DFT results

ωB97X-D3(BJ) gives the gas-phase silylation Mo(CH2CHCH2)Cp(CO)2 + Si2H6 → Mo(SiH3)Cp(CO)2 + SiH3CH2CHCH2 a reacting Mo-C bond length in reactant 1 of 2.20 angstrom, a first-reactant Mayer bond order for the Mo–C bond that undergoes reaction of 1.98, a Hirshfeld stockholder charge of the first reactant's molybdenum atom of 0.38 e, a d(Si–Si) of the reacting bond in the second reactant of 2.33 angstrom, a Mayer bond order for the Si-Si bond of the second reactant that undergoes reaction of 0.95 and a Hirshfeld atomic charge of Si at the reaction center in reactant 2 of 0.2 e. ωB97M-V//r2SCAN+rVV10 gives WCl5 adsorbed on α-quartz SiO2(0001) with 9.7 geminal silanols per nm² (coverage 0.70 per nm², intact) (remark: the same calculation in r2SCAN+rVV10 missed its lab check) an adsorption energy E_ads (negative = exothermic) of -1.02 eV. DFT-PBEsol predicts that wurtzite Al0.75Sc0.25N doped with 8.33% In on the cation sites (no applied stress, one quasirandom Al32Sc12In4N48 supercell, single-domain homogeneous reversal by way of the h-BN-type structure) (remark: the same calculation in r2SCAN+rVV10 missed its lab check; real films switch at far lower fields) has an intrinsic coercive field from the maximum slope of the switching path, forward of 15.8 MV/cm and a backward intrinsic coercive field (maximum-slope estimate from the switching path) of 15.3 MV/cm. a collision-limit estimate on ωB97M(2)//PBE0-D3(BJ) gives the gas-phase reaction Ta(OH)3 → Ta(OH)2 + OH (remark: not checked against measurements; a ground state's spin is unsure) an upper bound on log10(k∞/s⁻¹) at 200 °C of -40.4, an upper bound on log10(k∞/s⁻¹) at 300 °C of -30.5 and an upper bound on log10(k∞/s⁻¹) at 400 °C of -23.5. LAK gives F on O's site in a stack of amorphous HfO2 and amorphous SiO2 between TiN(001) electrodes with 1.7 more O per nm² (2.1 Å from the electrode surface plane at interface 1 (a-HfO2), coordinated by 2 Hf + 1 Ti, 8.6×10¹³ cm⁻²) (remark: one site in one model) a Bader electron transfer from the defect to the electrode of 0.48 and a charge state of the F atom by Bader charge partitioning of -0.82 e. transition-state theory on ωB97M(2)//PBE0-D3(BJ) gives the gas-phase reaction Mo(NtBu)2(OiPr)2 → Mo(NtBu)2H(OiPr) + Me2CO (remark: not checked against measurements; the saddle lies below the separated products) a log10 k∞ (s⁻¹) at 200 °C of -2.2, a log10 k∞ (s⁻¹) at 300 °C of 0.6 and a log10 k∞ (s⁻¹) at 400 °C of 2.6. HSE06-D3//r2SCAN+rVV10 predicts that trisilylamine adsorbed on bare InP(110) (adsorbed without dissociation, 0.68/nm²) (remark: the same calculation in r2SCAN+rVV10 missed its lab check) has an adsorption energy E_ads (negative = exothermic) of -1.04 eV. ωB97M-V//r2SCAN+rVV10 gives SiHMe3 adsorbed on Si(100)-(2×1), with one F on each dimer atom (coverage 0.85 per nm², reacted: split into SiC3H9F (with F from the surface, unbound) and H (on Si), 1 Si-H bond opened) (remark: not checked against measurements; other products may be lower) a reactive adsorption energy E_ads vs. gas-phase adsorbate (more negative = stronger binding) of -1.17 eV. r2SCAN+rVV10 gives a substrate-free HfO2 film with a thickness of 5 cation layers, cut parallel to the (111) plane of the polar Pca21 crystal (polar axis ∥ c, 4 O removed and 4 NH put in instead at each surface of a 45 Å² cell) (remark: not checked against measurements; sensitive to the arrangement of H) a vacuum level of the positively polarized surface relative to the negatively polarized surface of -1.62 eV and a ΔIP vs. bare film (bulk VBM reference, mean of both surfaces) of -1.80 eV. LAK on r2SCAN geometries predicts that Ga-doped 3C-SiC (F-43m, 7.6×10²⁰ cm⁻³, 1.56% of C sites substituted) (periodic neutral impurities, r2SCAN lattice of the undoped host, spin-orbit coupling neglected) (remark: not checked against measurements) has a computed mean energy of the majority-spin Ga p level in the gap (above the valence band edge) of 0.94 eV, a computed bottom of the majority-spin Ga p level in the gap (above the valence band edge) of 0.58 eV, a computed top of the majority-spin Ga p level in the gap (above the valence band edge) of 1.18 eV, an occupancy of the majority-spin Ga p level in the band gap of 100 % and a share on Ga of the majority-spin Ga p level in the gap of 30 %. LAK on r2SCAN geometries gives a Ga atom (bonded to 4 O; 2.98 Å from the defect) at an O vacancy holding one H (charge +1; as H on metal; the missing O was bonded to 2 In and 1 Ga; nearest metals Ga at 1.9 Å, In at 2.2 Å, In at 2.4 Å, Ga at 3.0 Å and Ga at 3.4 Å) in amorphous indium-gallium oxide (1:2 In:Ga) (remark: such values missed their lab check; a learned potential made the glass; the sign means little, as η is near 1) a ⁷¹Ga C_Q of -13.6 MHz. LAK predicts that Ti2Cu (space group I4/mmm) (after r2SCAN structural relaxation) has a specific Sharvin conductance, (001) plane of 0.318 ×10¹⁵ S/m², a specific Sharvin conductance, (100) plane of 0.446 ×10¹⁵ S/m², a specific Sharvin conductance, (110) plane of 0.465 ×10¹⁵ S/m², a specific Sharvin conductance, (101) plane of 0.439 ×10¹⁵ S/m² and a specific Sharvin conductance, (111) plane of 0.462 ×10¹⁵ S/m². r2SCAN+rVV10 predicts that a shorted capacitor of polar (Pca21) HfO2 (001) between TaN(001) electrodes (8 cation planes thick, rock-salt TaN strained to fit the film, abrupt single-domain model, polarization counted from cubic fluorite) (remark: not checked against measurements; the electrode is strained by up to 6.4%; an electrode reconstructed) has a fraction of the bulk out-of-plane polarization retained at the center of the film of 87 %. r2SCAN-D4//PBE0-D3(BJ) gives the gas-phase reaction SiH2Br2 + H2O → SiH2Br(OH) + HBr an enthalpy change of the reaction at 298 K of -11.8 kJ mol⁻¹. DFT (r2SCAN) gives an O atom (bonded to 1 In, 1 Ga and 1 Zn; 3.47 Å from the defect) at interstitial H (charge -1; as H on metal; nearest metals In at 1.8 Å, Ga at 2.7 Å, Zn at 2.8 Å, Ga at 3.1 Å and In at 3.3 Å) in low-density amorphous InGaZnO4 (4.75 g/cm³) (remark: such values missed their lab check; a learned potential made the glass; usually not the lowest form at this charge) a NQCC C_Q for ¹⁷O of 5.19 MHz and an EFG tensor asymmetry of 0.40. r2SCAN-D4//ωB97X-D3(BJ) predicts that gaseous ReOF (name: fluorooxorhenium) (remark: the singlet is spin-contaminated, so the true gap is probably about twice this) has a singlet–triplet electronic energy gap (ES − ET) of 0.36 eV.